Compound; Space group; System; Method; Remark; Density of states within about 0.2 eV of the Fermi energy [states/eV per atom]
tetragonal CuIr2Ta(100) surface; I4/mmm; 7.9-Å-thick slab; mBEEF; doubtful; 0.731
SrAgCu; -; (11-20) film, about 11 Å thick; HISS; doubtful; 0.343
orthorhombic tungsten diarsenide(010) surface; Cmc21; 17.6-Å-thick slab; MS-B86bl; -; 0.341
monoclinic PdGeBi(100) surface; C2/m; 8.8-Å-thick slab; HISS; -; 0.286